Formula & Symmetry & Theory & Result \\
\hline
TaOCl$_3$ & P4$_2$/mnm & r²SCAN+rVV10 & bulk modulus 27 GPa \\
Sc$_4$O$_5$F$_2$ & I4cm & HSE & theoretical band gap 6.16 eV \\